First-principles data

According to HSE06 on r2SCAN geometries, an O atom (of a hydroxyl; neighbours Ga at 2.04 Å (which has 5 O), Ga at 2.07 Å (5 O), Zn at 2.13 Å (5 O); H at 0.974 Å; 0.97 Å from the defect) at interstitial H (charge +1; as a hydroxyl; nearest metals Ga at 2.3 Å, Zn at 2.4 Å, Ga at 2.5 Å, Ga at 2.9 Å and In at 3.3 Å) in amorphous phase of In-Ga-Zn-O with 2:1:2 cation stoichiometry (remark: such values missed their lab check; a learned potential made the glass; includes a lasting rearrangement of the glass) has a quadrupole coupling C_Q of ¹⁷O of -4.94 MHz and a field-gradient asymmetry η of 0.61.

At the DD-RSH-CAM level, germanium replacing cadmium in zincblende CdS (space group F-43m) shows a transition level above valence band (+2/0) of 1.98 eV and a transition level below conduction band (+2/0) of 0.70 eV.

At the harmonic transition-state theory on rev-vdW-DF2 level, the reaction cyclo[CH(SiH3)CHCHCHCH]* → cyclo[CH(SiH2)CHCHCHCH]* + H* on Si-terminated Mo3Si(110) (remark: this method missed its lab check on barriers) shows a log10 of the forward rate constant in s⁻¹ (200 °C) of 11.6, a log10 of the forward rate constant in s⁻¹ (300 °C) of 11.9, a log10 of the forward rate constant in s⁻¹ (400 °C) of 12.2 and a log10 of the reaction probability per collision from the gas (300 °C) of 0.0.

According to transition-state theory on optB88-vdW//r2SCAN+rVV10 (no better than guessing on published processes), the initial uptake of HfCl4 after the inhibitor N,N-dimethylaniline (100 Pa; a layer with a one-molecule gap in each cell wherever it stays) on uncovered W(110) vs. NH2/NH-terminated amorphous Si3N4 (4.3 and 4.3 per nm² respectively) (precursor at 10 Pa) (remark: r2SCAN+rVV10 missed its lab check on sticking probabilities; first steps on ideal surfaces, not a film's selectivity; one patch of a glass that a learned potential made; the slab has a lower form; this approach missed its lab check on selectivity; uptake on Si3N4 may be too high; uptake on W(110) may be too high) has a log10 of the uptake rate on W(110) over that on Si3N4 (150 °C) of 0.0, a log10 of the uptake rate on W(110) over that on Si3N4 (250 °C) of 0.0 and a log10 of the uptake rate on W(110) over that on Si3N4 (350 °C) of 0.0.

According to r2SCAN, an O atom (bonded to 1 In and 2 Ga; 3.46 Å from the defect) at an O vacancy (charge 0; the missing O was bonded to 3 In and 1 Ga; nearest metals In at 1.8 Å, Ga at 1.9 Å, In at 2.6 Å, In at 3.4 Å and In at 3.6 Å) in amorphous In-Ga-Zn oxide (In:Ga:Zn = 2:1:1) (remark: not checked against measurements; a learned potential made the glass; with the core hole its sign may differ) has an initial-state O 1s binding-energy shift (relative to its element's mean in the defect-free film) of 0.25 eV and an initial-state O 1s binding-energy shift (relative to the same atom without the defect) of 0.10 eV.

According to rev-vdW-DF2//r2SCAN+rVV10, Ge2H6 adsorbed on Si0.5Ge0.5(100)-(2×1), with one Cl on each dimer atom (1.22 nm² cell) (remark: not checked against measurements; a lower, reacted state exists; one random arrangement of the alloy) has a molecular adsorption energy (negative if bound) of -0.23 eV.

According to a collision-limit estimate on CCSD(T)//PBE0-D3(BJ), the gas-phase reaction SiH3Me → SiH3 + Me (remark: not checked against measurements) has a log10 of an upper bound on the high-pressure rate constant in s⁻¹ (200 °C) of -22.2, a log10 of an upper bound on the high-pressure rate constant in s⁻¹ (300 °C) of -15.2 and a log10 of an upper bound on the high-pressure rate constant in s⁻¹ (400 °C) of -10.2.

According to RPBE, CoAl (space group Pm-3m) (in tension along [111], other stresses relaxed) (remark: the same calculation in r2SCAN missed its lab check) has an ideal tensile strength (first peak of the true stress) of 25.9 GPa.

At the r2SCAN level, an O atom (bonded to 1 Ga and 2 Zn; 3.94 Å from the defect) at an O vacancy holding one H (charge -1; as H on metal; the missing O was bonded to 1 In, 1 Ga and 2 Zn; nearest metals Zn at 2.1 Å, In at 2.3 Å, Zn at 2.3 Å, Ga at 2.5 Å and Ga at 3.4 Å) in amorphous In-Ga-Zn oxide (In:Ga:Zn = 1:1:2) (remark: such values missed their lab check; a learned potential made the glass; metals trap two of the electrons, and in HSE06 such forms are almost never as stable as charge +1; includes a lasting rearrangement of the glass) shows a quadrupole coupling C_Q of ¹⁷O of 5.39 MHz and a field-gradient asymmetry η of 0.23.

According to optB88-vdW//rev-vdW-DF2, the reaction CH2NH* → CH2* + NH* on Al-terminated γ-TiAl(110) (remark: the same calculation in rev-vdW-DF2 missed its lab check) has an activation barrier from the adsorbed reactant of 0.62 eV and an energy of the transition state relative to the gas-phase reactant of -0.99 eV.

According to PBEsol on rescaled r2SCAN geometries (VASP), Sb on Si's site at the intrinsic stacking fault on (111) in SiC (space group F-43m) (charge +1, relative to its site in the bulk on the polar fault's lower-energy side) (remark: not checked against measurements; uncertain by about 0.01 eV from the potential step across the fault) has a site energy (0.3 Å from the fault's middle towards the cation face, in hexagonal stacking) of 0.105 eV, a site energy (2.2 Å from the fault's middle towards the anion face, in hexagonal stacking) of 0.202 eV and a site energy (2.8 Å from the fault's middle towards the cation face, in cubic stacking) of 0.031 eV.

At the r2SCAN-D4//ωB97X-D3(BJ) level, the YH2⁺ + NH2⁻ channel in the electron-impact ion-pair dissociation of gas-phase YH2(NH2) (remark: not checked against measurements) shows a thermochemical threshold energy at 0 K of 9.87 eV.

According to HSE06 ΔSCF on HSE06+D3(BJ) geometries, the mean line of the regular S atoms inside the monolayer MoS2 in a stack of h-BN on monolayer MoS2 (remark: one small model of the interface) has a core-level S 2p3/2 binding energy (from the valence band maximum of monolayer MoS2, calibrated to one measured line) of 160.79 eV.

At the r2SCAN ΔSCF on r2SCAN+rVV10 geometries level, a surface Hf atom (bonded to 7 O; 2.6 Å below the adsorbate-free surface's top heavy atom) beside intact adsorbed Zr(NMe2)4 on amorphous HfO2 with 6.7 OH per nm² (coverage 0.84 per nm²) (remark: its lab check passed, but had no case like this; one small patch, and a learned potential made the glass; at best metastable, as a reacted form is lower; a bond of the surface opens; less sure for a transition metal in a compound) shows a core-level Hf 4f7/2 binding-energy shift (relative to the substrate's own line) of 0.57 eV, an initial-state part of the Hf 4f7/2 shift (relative to the substrate's own line) of 0.44 eV and a final-state (screening) part of the Hf 4f7/2 shift (relative to the substrate's own line) of 0.13 eV.

According to LAK on r2SCAN geometries, Sb-doped SiGe (F-43m, 3.7×10²⁰ cm⁻³, 1.56% of Si sites substituted) (ordered alloy, periodic array of neutral dopants, at the undoped r2SCAN lattice, no spin-orbit coupling) (remark: not checked against measurements) has a Fermi level above the conduction band edge (undoped host with as many electrons in rigid bands) of 0.145 eV and a density of states at the Fermi level (undoped host with as many electrons in rigid bands) of 3.9e+21 per eV per cm³.

According to r2SCAN+rVV10//rev-vdW-DF2, atomic H overlayer on the Co-Si co-terminated (100) face of CoSi (1.17 nm² cell) (remark: not checked against measurements; lies above a mixture of thinner and denser layers in rev-vdW-DF2; the slab's lower magnetic state isn't used) has a mean formation energy per adsorbate (2.6 per nm², against H2(g)) of -0.28 eV and a mean formation energy per adsorbate (5.1 per nm², against H2(g)) of -0.30 eV.